Computed values

Task: estimate the r2SCAN+rVV10 result for fcc Co(111) deposited on hexagonal WC(11-20).
Answer: ideal work of separation (W_sep) 4.51 J/m2, smallest cross-interface atomic separation 1.91 Å and Φ(Co) − Φ(WC) 0.37 eV

Task: estimate the r2SCAN+rVV10 result for tetragonal Li2CN2(100) deposited on tetragonal SnO2(110).
Answer: ideal work of separation (W_sep) 1.13 J/m2, smallest cross-interface atomic separation 2.05 Å and interfacial dipole -1.60 eV

Task: estimate the r2SCAN+rVV10 result for trigonal Se(10-10) deposited on rhombohedral Sb2Te3(0001).
Answer: ideal work of separation (W_sep) 0.24 J/m2, smallest cross-interface atomic separation 3.37 Å and interfacial dipole 0.06 eV

Q: What does r2SCAN+rVV10 give for orthorhombic MoO3(100) deposited on tetragonal HgCdTe2(100) [zincblende (110)]?
A: The ideal work of separation (W_sep) is 0.18 J/m2, the smallest cross-interface atomic separation is 2.91 Å and the interfacial dipole is 1.12 eV.

Task: estimate the r2SCAN+rVV10 result for cubic BaO(100) deposited on rhombohedral YOF(0001).
Answer: ideal work of separation (W_sep) 0.32 J/m2, smallest cross-interface atomic separation 2.91 Å and interfacial dipole -0.10 eV

Task: estimate the r2SCAN+rVV10 result for hexagonal MoTe2(0001) deposited on rhombohedral CrGeTe3(0001).
Answer: ideal work of separation (W_sep) 0.30 J/m2, smallest cross-interface atomic separation 3.90 Å and interfacial dipole -0.06 eV

Task: estimate the r2SCAN+rVV10 result for a Re(0001) coating on La2SiO5(−101) (X1 oxyorthosilicate type) (remark: this method failed a lab check: a work of adhesion's change between two substrates).
Answer: separation work 1.22 J/m2, W_adh (upper limit 2 × metal surface energy) 1.22 J/m2 and Young's contact angle 128 °

Q: What does r2SCAN+rVV10 give for P4/mbm Nb3B2(110) on P63/mmc C(0001)?
A: The ideal work of separation (W_sep) is 1.53 J/m2, the smallest cross-interface atomic separation is 2.30 Å and the Φ(Nb3B2) − Φ(C) is 0.47 eV.

Task: estimate the r2SCAN+rVV10 result for P4/mmm SrNb4O6(001) on Pnnm NiSb2(101).
Answer: ideal work of separation (W_sep) 1.31 J/m2, smallest cross-interface atomic separation 3.32 Å and Φ(SrNb4O6) − Φ(NiSb2) -2.45 eV

Q: What does r2SCAN+rVV10 give for an In(101) coating on MoB2(01−12) (rhombohedral MoB2 type)?
A: The separation work is 2.43 J/m2, the W_adh (upper limit 2 × metal surface energy) is 1.03 J/m2, the Young's contact angle is 0 ° and the interface distance d_int is 1.88 Å.

Q: What does r2SCAN+rVV10 give for a Pd(111) coating on CoSi(110) (FeSi type) (remark: this method failed its lab check)?
A: The separation work is 4.13 J/m2, the W_adh (upper limit 2 × metal surface energy) is 3.78 J/m2 and the Young's contact angle is 0 °.

Task: estimate the r2SCAN+rVV10 result for tetragonal BaTiO3(110) deposited on half-Heusler YPtSb(110).
Answer: ideal work of separation (W_sep) 1.39 J/m2, smallest cross-interface atomic separation 2.17 Å and interfacial dipole -0.33 eV

Q: What does r2SCAN+rVV10 give for Pnnm PtO2(110) on Pbam Ca2SnO4(101)?
A: The ideal work of separation (W_sep) is 1.44 J/m2, the smallest cross-interface atomic separation is 1.98 Å and the interfacial dipole is 1.80 eV.

Task: estimate the r2SCAN+rVV10 result for trigonal V6C5(0001) deposited on cubic ZnTe(111)B (remark: this method failed a lab check: work of separation).
Answer: ideal work of separation (W_sep) 1.60 J/m2

Q: What does r2SCAN+rVV10 give for MAX-phase Ti2GaN(0001) deposited on cubic HoTl(111)?
A: The ideal work of separation (W_sep) is 2.90 J/m2, the smallest cross-interface atomic separation is 2.90 Å and the Φ(Ti2GaN) − Φ(HoTl) is 0.70 eV.

Task: estimate the r2SCAN+rVV10 result for a CoAl(110) coating on MgSiN2(100) (β-NaFeO2 type) (remark: this method failed its lab check).
Answer: separation work 2.17 J/m2, W_adh (upper limit 2 × metal surface energy) 2.17 J/m2 and Young's contact angle 101 °